compound	method	density ρ [g/cm^3]	E_compound − E_competing phases [meV per atom]	atomization energy per atom [eV per atom]	measured
CdI2-type CaI2	DFT-r2SCAN	3.81	-728	3.40	density 3.96 g/cm³ (288 to 298 K), cohesive energy 224.7 kcal/mol, or 3.248 eV per atom